Simulation summary

Calculations on a neutral Zn-on-Cd antisite (next to 3 S and 1 Se) in Cd5ZnS4Se2 (space group Pmm2) (24-atom cell) with Hartree-Fock yield a theoretical largest Eg near the Fermi energy of 8.157 eV and a theoretical HOMO-LUMO energy gap ΔEHL of 8.157 eV.
Calculations on Ti(Zn) (site 4 of 4) in 8H-zinc(II) sulfide (space group #186) (1-in-24 replacement) with DFT-HSE06 yield a theoretical largest Eg near the Fermi energy of 1.530 eV, a theoretical HOMO-LUMO energy gap ΔEHL of 1.530 eV, a total spin moment ms of the cell of 2 μ_B and a largest local magnetic moment (spin contribution) of 1.554 μ_B. Experiment gives undoped ZnS (8H, P63mc) a band gap of 3.83 eV.
Calculations on Ta(Te) in Fr4TeO5 (space group #79) (1-in-4 replacement) with DD-RSH-CAM (remark: doubtful: the cell's symmetry or starting geometry may have kept it from a lower structure) yield a theoretical largest Eg near the Fermi energy of 2.355 eV, a theoretical HOMO-LUMO energy gap ΔEHL of 2.355 eV and a largest local magnetic moment (spin contribution) of 0.315 μ_B.
With DD-RSH-CAM, we obtain for Li2AgInCl6 (space group #146) a theoretical largest Eg near the Fermi energy of 5.537 eV and a theoretical HOMO-LUMO energy gap ΔEHL of 5.537 eV.